Calculated properties

[hybrid DFT (HSE06)] SrCu2O2 (I41/amd), temperature: 300: κ_L along c at 300 K (HSE06, phonon BTE) = 2.45 W/(m·K)
[DFT-PBEsol] ZrGe2(130) surface (Cmcm): specific surface energy = 1.47 J/m²